Computed values

crystal, system, functional, remark, result
CH3(ads) on Si-terminated t-MoSi2(112) (Cl precoverage = 8.1 nm⁻²), supercell area of 1.24 nm², rev-vdW-DF2, "the surface itself rearranges; the layer rearranges into a higher form than its reference, and a lower one may exist; the layer has a lower arrangement that the search missed; may include a further rebuilding of the surface", "d(C_ads–Si_surf), shortest 1.89 Å; d_C–H of the adsorbed species 1.10 Å"
CH3CHNCH3 adsorbed on Ni/Si-terminated NiSi(010) (axes b < a < c), -, rev-vdW-DF2, -, "d(C_ads–Si_surf), shortest 1.95 Å; d(N_ads–Si_surf), shortest 1.80 Å; d(N_ads–Ni_surf), shortest 2.21 Å; d_C–C of the adsorbed species 1.53 Å; d_C–N of the adsorbed species 1.48 Å"